| crystal | space group | case | method | remark | misfit volume per In solute atom with respect to the pure host [Å3] |
|---|---|---|---|---|---|
| AlN | #186 | periodically ordered alloy containing 1 In_Al per 8 Al lattice sites, B4 parent lattice, cell formula Al7InN8, cell symmetry P3m1, total charge 0 | DFT (r2SCAN) | good to about 1 Å³ | 9.3 |